Simulation summary

With hybrid DFT (HSE06), we obtain for CaLuSeS (R3m) (remark: without LO-TO splitting) a highest-frequency Γ mode without LO–TO splitting of 280 cm⁻¹.